With r²SCAN0, we obtain for bismuthinite (Bi2S3) a highest phonon at Γ with LO-TO splitting of 326 cm⁻¹.